Computed values

- Ir1 Li2 O3 (C2/m), uniaxial [001] strain of +2%: PBEsol distance from O to its farthest first-shell neighbor 2.400 Å, average lateral strain -0.599 %
- Hf1 O4 Sn1 (Cmmm), uniaxial [010] strain of -1%: PBEsol distance from O to its farthest first-shell neighbor 2.074 Å, average lateral strain 0.120 %
- Cr1 Mn1 O4 (Cmmm), uniaxial [001] strain of +0.8%: PBE distance from O to its farthest first-shell neighbor 1.914 Å, average lateral strain -0.244 %
- ordered Mg0.5Zn0.5O (Pmn2_1), uniaxial [010] strain of -2%: PBE distance from O to its farthest first-shell neighbor 2.018 Å, average lateral strain 0.677 %
- B6 Ba3 Ge2 O16 (P-1), (001) biaxial strain, ε = -2%: PBEsol distance from O to its farthest first-shell neighbor 1.503 Å, out-of-plane strain normal to (001) 1.103 %
- Nb1 O5 Ta1 (Pm), uniaxial [100] strain of -2.25%: PBE distance from O to its farthest first-shell neighbor 2.225 Å, average lateral strain 0.707 %
- orthorhombic BaTiO3, (010) biaxial strain, ε = -1%: PBEsol distance from O to its farthest first-shell neighbor 1.967 Å, out-of-plane strain normal to (010) 0.442 %
- Mg5 O7 Zn2 (C2/m), (100) biaxial strain, ε = +1.5%: PBE distance from O to its farthest first-shell neighbor 2.188 Å, out-of-plane strain normal to (100) -0.831 %
- VTiNbO6 (Cm), -3% biaxial strain in the (001) plane: PBE distance from O to its farthest first-shell neighbor 2.172 Å, out-of-plane strain normal to (001) 3.463 %
- ordered Mg0.25Cd0.25Zn0.5O (Pmm2), (100) biaxial strain, ε = -1%: LDA distance from O to its farthest first-shell neighbor 2.163 Å, out-of-plane strain normal to (100) 1.089 %
- Cd1 Ge1 O7 Si1 Sn1 (P1), (001) biaxial strain, ε = +1%: PBE distance from O to its farthest first-shell neighbor 1.786 Å, out-of-plane strain normal to (001) -1.110 %
- monoclinic Ag2CO3, uniaxial [010] strain of -2.4%: r2SCAN distance from O to its farthest first-shell neighbor 1.303 Å, average lateral strain 0.927 %
- ordered K0.5Rb1.5NiO2 (Amm2), (001) biaxial strain, ε = -1.2%: PBE distance from O to its farthest first-shell neighbor 1.703 Å, out-of-plane strain normal to (001) 0.709 %
- O4 Ti1 W1 (Pmn2_1): r2SCAN distance from O to its farthest first-shell neighbor 2.073 Å
- Ge1 Mg1 O3 (Cm), ε = +1% along [100], all other strain components zero: r2SCAN (remark: doubtful: the result may have an error that comes from the set-up or the analysis) distance from O to its farthest first-shell neighbor 2.168 Å
- ordered Ge0.5Si0.5O2 (Cmmm), (001) biaxial strain, ε = +1%: PBEsol distance from O to its farthest first-shell neighbor 1.952 Å, out-of-plane strain normal to (001) -0.562 %
- Hf1 Mo1 O5 (Pmn2_1), P = 4 GPa: PBEsol distance from O to its farthest first-shell neighbor 2.021 Å, volume change -2.403 %
- YScGa2O6 (P21/c), -2% biaxial strain in the (001) plane: PBEsol distance from O to its farthest first-shell neighbor 2.230 Å, out-of-plane strain normal to (001) 2.676 %
- Hf2 O6 Zr1 (Immm): r2SCAN distance from O to its farthest first-shell neighbor 2.202 Å
- ordered Zr0.5Ti0.5O2 (C2/m), (010) biaxial strain, ε = +0.75%: PBEsol distance from O to its farthest first-shell neighbor 2.214 Å, out-of-plane strain normal to (010) -0.579 %
- O4 Si1 Ti1 (Cmmm): PBEsol distance from O to its farthest first-shell neighbor 1.993 Å
- ordered Mg0.25Zn0.75O (Pm), P = 4 GPa: PBE distance from O to its farthest first-shell neighbor 2.002 Å, volume change -2.942 %
- O5 Ti1 W1 (Amm2), (100) biaxial strain, ε = -0.75%: PBE distance from O to its farthest first-shell neighbor 2.018 Å, out-of-plane strain normal to (100) 0.092 %
- VO2 (Pmc21), at 3 GPa: PBE (remark: not the ground state; doubtful: the cells may differ in a second way, such as a distortion that only some of them made, so their differences needn't come from the stated change) distance from O to its farthest first-shell neighbor 1.979 Å, volume change -4.541 %